Simulation summary

When V2CrW3Pt6 in C2/m is calculated with DFT-PBEsol (remark: not the ground state), the mean V–neighbor distance (12 nearest neighbors) is 2.734 Å and the mean Cr–neighbor distance (12 nearest neighbors) is 2.731 Å.